Simulation summary

Formula, Space group, Case, Functional, Longest S bond length in the first coordination shell [angstrom], Lattice strain Δd/d_0 of the (001) planes [%]
Mo₄SSe₇, Pm, -1.5% biaxial strain in the (001) plane, r2SCAN+D3(BJ), 2.401, 0.672